r2SCAN predicts that Si: silicon with 3 B added and 4 Si removed, in charge state −1, structure b9e1fb has an energy difference ΔE with respect to the starting configuration of -1.09 eV.